r²SCAN gives cleavage on the (110) plane of Nb (Im-3m) (cut between atomic planes 2.34 Å apart) (remark: not checked against measurements) a Griffith work of fracture after relaxation in a 1×1 in-plane cell (both fracture surfaces together) of 4.43 J/m², an unrelaxed work of separation (both surfaces combined) of 4.53 J/m², an ideal cleavage strength (rigid separation) of 25.4 GPa, a separation δ at maximum traction of 0.8 angstrom and a rigid W<sub>sep</sub> per broken bond of 0.55 eV.

DLPNO-CCSD(T)/CBS//B3LYP-D4 plus ωB97M-V/SMD solvation gives the aqueous reaction H3PO4 + Ga(OH)2(OGa(OH)2(H2O))(H2O) → P(O)(OH)2(OGa(OH)2(H2O)) + Ga(OH)3(H2O) (1 molar in pure water, molecules treated as undissociated, explicit solvent omitted) (remark: checked against only a few measurements) a reaction Gibbs energy Δ<sub>r</sub>G at 25 °C of -1.0 kJ/mol.

scalar-relativistic MP2 gives the sulfur–calcium neutral-atom pair in isolation (lowest state found, E(AB) − E(A) − E(B)) (remark: not checked against measurements) a pair potential V(r) at r = 1 Å of 81.33 eV, a pair potential V(r) at r = 1.1 Å of 51.93 eV, a pair potential V(r) at r = 1.2 Å of 34.10 eV, a pair potential V(r) at r = 1.4 Å of 15.98 eV, a pair potential V(r) at r = 1.5 Å of 10.23 eV and a pair potential V(r) at r = 1.6 Å of 5.806 eV.

optB88-vdW//rev-vdW-DF2 predicts that SiHOC(CH<sub>3</sub>)(CHC(CH<sub>3</sub>)(O)) on NiSi<sub>2</sub>(111) terminated by silicon (remark: the same calculation in rev-vdW-DF2 missed its lab check) has a reaction energy of formation from gaseous CH<sub>4</sub>, H<sub>2</sub>O, SiH<sub>4</sub> and H<sub>2</sub> of 3.03 eV.

r2SCAN+rVV10 gives the band of the scissor of CH2 bonded to two C (mixed with the antisymmetric deformation of CH3 bonded to O; antisymmetric deformation of CH3 bonded to C; 2 modes per cell) at the reacting site after the step O-H* + Si(nPr)(OMe)3 → O-Si(nPr)(OMe)2* + MeOH on α-cristobalite SiO<sub>2</sub>(101) surface with 4.9 single silanol groups per nm² (computational cell 1.6 nm² in area) (remark: the product may have lower forms) a relative contribution of the named vibration to the band of 37 %.

r²SCAN gives an In atom (bonded to 5 O; 3.84 Å from the defect) at an O vacancy holding one H (charge +1; as H on metal; the missing O was bonded to 3 In and 1 Zn; nearest metals In at 1.9 Å, Zn at 2.0 Å, In at 2.5 Å, In at 3.1 Å and Zn at 3.5 Å) in amorphous In-Ga-Zn oxide (In:Ga:Zn = 4:2:3) (remark: not checked against measurements; a learned potential made the glass; without the cell's charged background, about 0.2 eV higher per unit of positive charge; with the core hole its sign may differ) an initial-state In 1s core-level shift (CLS) from the mean In binding energy in the defect-free film of 0.35 eV and a defect-induced initial-state shift in the In 1s binding energy of the same atom of 0.11 eV.

PBE0-D3(BJ) predicts that gaseous [W(NH2)5]2 (remark: a ground state's spin is unsure) has a singlet → triplet spin-state energy ΔE of -0.2 kJ/mol.

DD-PBE0 gives F interstitial in amorphous In-Zn-O (In:Zn = 5:1) (fluoride site at q = -1, F–In bond lengths 2.21, 2.32 and 2.36 Å, E<sub>F</sub> at the CBM, referenced to ½F<sub>2</sub>) (remark: a learned potential made the glass; not checked against measurements; one site in one model) a formation energy in charge state -1 of -3.24 eV.